According to r2SCAN meta-GGA, NaHTe (#11) has a cell volume per atom of 24.0 Å³ per atom. According to PET-MAD-S 1.6 (machine-learned potential), LaPt$_4$Ag (#187) has a cell volume per atom of 19.0 Å³ per atom.